[ωB97X-D3(BJ)] gas-phase proton-transfer ligand exchange between MoO₂F₂ and CH₃CH(CH₃)OH forming MoO₂(CH₃CH(CH₃)O)F + HF: length of the newly formed Mo–O bond in the first product = 1.84 angstrom, MBO(Mo–O) for the new bond in the first product = 0.95, q_Hirshfeld(Mo) in product 1 = 1.02 e, length of the new hydrogen–fluorine bond in the second reaction product = 0.93 angstrom, Mayer bond order (MBO) of the newly formed H–F bond in the second product = 0.97
[ωB97X-D3(BJ)] gas-phase protolysis Mo(CH2CHCH2)Cp(CO)2 + CH3CH(CH3)OH → Mo(CH3CH(CH3)O)Cp(CO)2 + CH3CHCH2: length of the newly formed Mo–O bond in the first product = 1.90 angstrom, MBO(Mo–O) for the new bond in the first product = 0.99, q_Hirshfeld(Mo) in product 1 = 0.46 e, length of the new hydrogen–carbon bond in the second reaction product = 1.10 angstrom, Mayer bond order (MBO) of the newly formed H–C bond in the second product = 0.96
[ωB97X-D3(BJ)] reactant complex of the gas-phase reaction MoH2Cp2 + HOSiH2OSiH2OH → MoH(OSiH2OSiH2OH)Cp2 + H2, singlet; path: direct proton transfer from the second OH; second reactant: a molecular model of a pair of neighbouring silanols; surface modeled: silica: r(Mo–O) for the bond made in the reaction = 3.66 angstrom, Mo–O Mayer BO (bond made in the reaction) = 0.00, hydrogen–hydrogen distance for the bond formed by the reaction = 1.91 angstrom, MBO(H–H) for the bond made in the reaction = 0.04, r(H–O) for the bond made in the reaction = 4.14 angstrom, H–O Mayer BO (bond made in the reaction) = 0.00